Computed values

## the gas-phase reaction Hf(MeCp)Br3 → Hf(MeCp)Br2 + Br
CCSD(T)//PBE0-D3(BJ) results
remark: not checked against measurements
bond dissociation enthalpy (BDE) at 298 K: 422.8 kJ/mol